Computed values

interstitially incorporated C close to where the SiO$_2$ film meets the 4H-SiC(11-20) substrate, 4.7 Å deep in a-SiO$_2$ from interface 1, coordination 2 O + 1 Si (q = +2), 1 O + 2 Si (q = -2) | HSE06 (remark: one site in one model; a metastable level; includes a wider rearrangement of the stack; the defect moves or rebonds away from this site; not converged with the cell's size; this method missed its lab check; includes rebonding) | vertical 0-to-+1 level measured from the valence band maximum of 4H-SiC -0.09 eV | relaxation energy after the vertical transition from charge 0 to +1 0.74 eV | mass-weighted atomic displacement on charge capture or emission, ΔQ (+1/0) 9.0 amu^½ Å